Calculated properties

Q: What does DFT-PBEsol give for In2N6Sc3Y (space group Amm2) (-1.2% biaxial strain parallel to (001))?
A: The energy relative to the unstrained cell is 4.081 meV/atom and the mean in-plane stress, positive in tension is -4.382 GPa.

Q: What does DFT-PBEsol give for Ba3Sn5 (space group Cmcm) (+2% biaxial strain parallel to (001))?
A: The energy relative to the unstrained cell is 5.498 meV/atom and the mean in-plane stress, positive in tension is 1.358 GPa.